{"formula": "C2ILu3", "sg": "P-3m1", "xc": "DFT (PBE)", "cell volume per atom [Å³/atom]": 19.5}